First-principles data

formula & symmetry & system & functional & incompressibility [GPa] \\
\hline
Ba5As2OSe & P4/mmm & on the lattice of Ba5Sb2OSe & HSE & 28 \\